Computed values

With DFT-LDA, we obtain for HfVO4 (space group P21) (spins alternating (010) planes) a near-Fermi-level density of states (DOS, window half-width ≈ 0.4 eV) of 0.409 states/eV per atom, an electron spin polarization in an energy window around EF of 7.42 % and a largest local spin magnetic moment μ_spin of 0.922 Bohr magnetons.
With DFT (PBE), we obtain for KAlF4 (space group I-4m2) (+1.5% shear strain between [100] and [001]) (remark: without LO-TO splitting) a highest optical phonon frequency at Γ of 760 cm^-1.